Computed values

With r2SCAN+rVV10, we obtain for RbLiCdSe₂ (I4̄m2, tetragonal) an average electron effective mass of 0.22 mₑ. With r²SCAN, we obtain for ZrNbMn (Imma, orthorhombic) an elastic constant C11 of 196 GPa, an elastic constant C12 of 78.9 GPa, an elastic constant C13 of 71.3 GPa, an elastic constant C22 of 215 GPa, an elastic constant C23 of 76.5 GPa and an elastic constant C33 of 177 GPa. Calculations on V12GaAs3 (Pmmm) with r²SCAN yield a resistivity × MFP, worst axis of 15.3 ×10⁻¹⁶ Ω m². Calculations on TaTe₂ (tantalum ditelluride) (R3m, rhombohedral) with r2SCAN+rVV10 yield a mean atoms-in-molecules (AIM) charge on Ta of 1.30 e and a mean atoms-in-molecules (AIM) charge on Te of -0.65 e. Calculations on Ag3In2(AsO4)3 (C2/c) with r²SCAN yield a bulk modulus K of 90 GPa. With r²SCAN, we obtain for HfFeRuGa (I-4m2) an electric field gradient V_zz at Hf of -2.06 ×10²¹ V/m², a η of the EFG at Hf of 0.15, a magnitude of the Hf quadrupole coupling constant of 168 MHz, a frequency of the uppermost Hf NQR line of 35.9 MHz, an electric field gradient V_zz at Fe of -6.11 ×10²¹ V/m² and a η of the EFG at Fe of 0.00. Calculations on KAmW2O8 (C2/m) with r²SCAN yield an E_form of -2.64 eV/atom. Calculations on CaRhSn (Pnma) with r²SCAN yield a mean atoms-in-molecules (AIM) charge on Ca of 1.36 e, a mean atoms-in-molecules (AIM) charge on Rh of -1.29 e and a mean atoms-in-molecules (AIM) charge on Sn of -0.08 e.